Simulation summary

antiperovskite InCo₃N, elements: metals | r²SCAN | minimum swap energy ΔE_swap over pairs of unlike atoms 3.28 eV
triclinic Ti₅Cu₂O₁₁ (space group P-1, No. 2), non-spin-polarized | r2SCAN+U | volume 13 Å^3/atom
Bi8Cu7RuO8Se8 (space group P-4m2) | r²SCAN | volume 18 Å^3/atom
Ti4Pb2C3 (space group P-3m1) | r²SCAN | crystal density 7.67 g/cm3 | atomization energy per atom 5.93 eV/atom | density of states at the Fermi level 0.466 per eV per atom
rhombohedral AlTc₂Mo₂Ti₂ (space group R-3m, No. 166) | r²SCAN | elastic shear modulus 75 GPa | Young's modulus 198 GPa
rhombohedral Rh₂Rb₃I₉ (space group R3m, No. 160) | vdW-DF-cx | volume 37 Å^3/atom
trigonal Sn₂Pt₉Ta (space group P-3m1, No. 164) | r²SCAN | total magnetic moment per atom 0.0 μ_B/atom
monoclinic Nb₄₂Hf₇Ge₂₃ (space group Pm, No. 6), neutral missing Nb atom | r²SCAN | vacancy-induced change in total magnetic moment 0.00 μB